Calculated properties

gallium(III) arsenide [F-43m], F interstitial at the Ga core of the perfect 60° dislocation, Burgers vector 1/2⟨110⟩, line along ⟨110⟩, glide plane (111), core structure: glide set, with a 5/7 ring and a single period, one defect per 16.0 Å of line by r²SCAN (remark: this method missed its lab check in Si; includes the potential of a charged line, which depends on the cell) => binding energy to the dislocation (positive = attractive) at a Fermi level 0.16 eV above the VBM 1.51 eV, binding energy to the dislocation (positive = attractive) at a Fermi level 0.72 eV above the VBM 1.39 eV
W/Rh(2 ML)/Ir(111) (single adatom, pseudomorphic film) by transition-state theory on r2SCAN+rVV10 with PBEsol's prefactor (remark: not checked against measurements; the slab's magnetism may be an artefact; the added element's arrangement is assumed) => k_hop per path along the easiest direction (T = 25 °C) 3800 s⁻¹, k_hop per path along the easiest direction (T = 100 °C) 230000 s⁻¹, k_hop per path along the easiest direction (T = 250 °C) 2.5e+07 s⁻¹, k_hop per path along the easiest direction (T = 400 °C) 3.3e+08 s⁻¹
a-InGaO (In:Ga = 2:1), In atom (bonded to 5 O at 2.05 to 2.29 Å), defect-free, melt-quenched sample 8 by r²SCAN (remark: such values missed their lab check, which had only other elements; a learned potential made the glass) => ¹¹⁵In NMR quadrupolar coupling parameter C_Q -251 MHz, asymmetry parameter η of the electric field gradient tensor 0.62
WCl5 adsorbed on Si-terminated tetragonal WSi2(112) precovered with 7.2 H per nm², 1.24 nm² cell by rev-vdW-DF2 (remark: the layer rearranges into a higher form than its reference, and a lower one may exist) => q_Bader(ads) -1.32 e, adsorption-induced work function change 0.85 eV, highest unscaled harmonic adsorbate frequency ω_max 336 cm^-1
m-ZrO2(-111) (bare, then O exchanged for 2 F, 0.8/nm²), recoil ejection of F from the surface, 1.33 nm² slab at 0 K, F launched at 8.194 eV along the outward normal from 0.18 Å below the top atom, 2 bonds to substrate Zr, single run by r2SCAN molecular dynamics (remark: the fragment may still share charge with the slab where its flight was stopped) => attractive force drawing F back to the surface after 6.01 fs 2.67 eV/Å, attractive force drawing F back to the surface after 12.57 fs 2.72 eV/Å, attractive force drawing F back to the surface after 18.66 fs 2.30 eV/Å, attractive force drawing F back to the surface after 26.87 fs 1.69 eV/Å, attractive force drawing F back to the surface after 36.12 fs 1.22 eV/Å, attractive force drawing F back to the surface after 44.61 fs 0.92 eV/Å
hydroxylated monoclinic HfO2(-111), with 2.3 terminal OH and 2.3 bridging OH per nm², reaction O-TiCl3* + H2O → O-TiCl2(OH)* + HCl (co-reactant's ligand exchange; following O-H* + TiCl4 → O-TiCl3* + HCl; the grafted Ti is bonded to two O of the surface), slab area 1.31 nm² per cell by r2SCAN+rVV10 (remark: not checked against measurements) => adsorption energy prior to reaction (negative values indicate binding) -1.52 eV, energy of reaction ΔE_r (reactants and products both separated) 0.28 eV, reaction energy ΔE at the best site sampled, with reactants and products at infinite separation -0.30 eV
Be/Si co-doped zinc-blende GaN (25% Be and 25% Si, as fractions of cation sites), zero stress, one Ga24Be12Si12N48 special quasirandom structure (SQS) by r2SCAN+rVV10 => ECN(N) 3.7, mean bond length of nitrogen atoms 1.831 angstrom
alpha-cristobalite SiO2 (101) surface carrying 4.9 × 10¹⁴ single silanols/cm², band of the Si-O stretch of OH bonded to Hf and Si (one mode per cell) at the reacting site before the step O-HfCl3* + MeNH2 → O-HfCl2(NHMe)* + HCl (earlier: HfCl4 binds at O-H and loses Cl as HCl), supercell cross-section 1.6 nm² by rev-vdW-DF2 (remark: such values missed their lab check in r2SCAN+rVV10; less sure, as it couples to atoms that were held) => band position (harmonic approximation) 799 cm^-1